First-principles data

Compound; Symmetry; Case; Functional; Remark; Surface energy [J/m²]
Ti4TaN4 (100) surface; I4/m; 13.3 Å thick layer; HSE; doubtful: it includes the strain energy of another functional's geometry; 2.42